[r2SCAN+U] MgFeScO4 [Imma]: vibrational free energy F_vib at T = 50 K = 70 meV atom⁻¹, vibrational free energy F_vib at T = 100 K = 70 meV atom⁻¹, vibrational free energy F_vib at T = 200 K = 64 meV atom⁻¹, vibrational free energy F_vib at T = 298 K = 51 meV atom⁻¹, vibrational free energy F_vib at T = 600 K = -24 meV atom⁻¹, vibrational free energy F_vib at T = 1000 K = -178 meV atom⁻¹
[r2SCAN] BaAuSn₃ [I4mm]: per cent change in a-axis length for a unit-cell volume change of 1 per cent = 0.33, percent c-axis strain at 1% volumetric strain = 0.35